DFT results

Q: What does r2SCAN on HSE06 geometries give for a Pt(Mg) center in Mg1 O1 (charge -1, spin 1/2, about D4h symmetry, nucleus: Mg with 6 O at 1.89 to 2.14 Å, 4.34 Å from the atom with the most spin, mean of 2 alike)?
A: The ²⁵Mg nuclear quadrupole coupling constant is -15.6 MHz and the Voronoi spin population of the atom is -0.002 electrons.

Task: estimate the HSE06 result for Mg(Si)–Sc(Si) in 4H-SiC (4H polytype, charge +1, spin 2, on the hexagonal site of Si and the quasi-cubic site of Si, about Cs symmetry, nucleus: Mg with 4 C at 2.09 to 2.15 Å, part of the defect, 5.08 Å from the atom with the most spin) (remark: the ground state is unsure).
Answer: ²⁵Mg nuclear quadrupole coupling constant -1.31 MHz, quadrupole asymmetry parameter 0.50, Voronoi spin population of the atom 0.156 electrons, s-projected spin magnetization within the atom's PAW sphere -0.012 electrons, net p-electron spin within the atom's projector augmented-wave sphere 0.059 electrons and Nd↑ − Nd↓ in the atom's PAW sphere 0.021 electrons

Q: What does DD-PBE0 on HSE06 geometries give for Mg(Zr)–N(O) in baddeleyite (ZrO2) (charge +2, spin 1/2, on the O site with 3 Zr at a mean 2.09 Å, about C1 symmetry, nucleus: Mg with 4 O at 1.94 to 2.03 Å and 1 N at 2.03 Å, part of the defect, 2.03 Å from the atom with the most spin)?
A: The ²⁵Mg nuclear quadrupole coupling constant is 12.9 MHz and the Voronoi spin population of the atom is 0.022 electrons.

Task: estimate the HSE06 result for Mg(B)–H(i) in h-BN (at the measured lattice, charge -1, spin 1/2, about Cs symmetry, nucleus: Mg with 4 N at 1.95 to 2.25 Å and 1 H at 2.07 Å, part of the defect, 2.36 Å from the atom with the most spin) (remark: this charge is never the stable one).
Answer: ²⁵Mg nuclear quadrupole coupling constant 16.4 MHz, quadrupole asymmetry parameter 0.87, Voronoi spin population of the atom 0.181 electrons, s-projected spin magnetization within the atom's PAW sphere 0.024 electrons, net p-electron spin within the atom's projector augmented-wave sphere 0.025 electrons and Nd↑ − Nd↓ in the atom's PAW sphere 0.007 electrons

Q: What does DD-PBE0 on HSE06 geometries give for Ga(Al)–Mg(Al) in α-Al2O3 (charge +1, spin 1, about C1 symmetry, nucleus: Mg with 6 O at 1.94 to 2.34 Å, part of the defect, 2.34 Å from the atom with the most spin)?
A: The ²⁵Mg nuclear quadrupole coupling constant is 11.6 MHz and the Voronoi spin population of the atom is 0.005 electrons.

Q: What does r2SCAN on HSE06 geometries give for Mg(Si)–Mg(Si) in low quartz (SiO2) (charge -1, spin 1/2, about C1 symmetry, nucleus: Mg with 4 O at 1.84 to 2.20 Å, part of the defect, 4.64 Å from the atom with the most spin)?
A: The ²⁵Mg nuclear quadrupole coupling constant is 13.3 MHz and the Voronoi spin population of the atom is 0.000 electrons.

Task: estimate the DD-PBE0 on HSE06 geometries result for Mg(Hf)–Ti(Hf) in Hf1 O2 [Pca2_1, No. 29] (charge -1, spin 1/2, about C1 symmetry, nucleus: Mg with 7 O at 2.08 to 2.46 Å, part of the defect, 2.08 Å from the atom with the most spin) (remark: this charge is never the stable one; the electron may be partly the host's own).
Answer: ²⁵Mg nuclear quadrupole coupling constant 9.34 MHz and Voronoi spin population of the atom -0.005 electrons

Q: What does HSE06 give for Mg(Ga)–F(i) in Ga1 N1 (charge -1, spin 1/2, about Cs symmetry, nucleus: Mg with 1 F at 1.85 Å and 3 N at 2.00 to 2.04 Å, part of the defect, 2.88 Å from the atom with the most spin)?
A: The ²⁵Mg nuclear quadrupole coupling constant is 23.4 MHz, the quadrupole asymmetry parameter is 0.36, the Voronoi spin population of the atom is 0.002 electrons and the s-projected spin magnetization within the atom's PAW sphere is -0.001 electrons.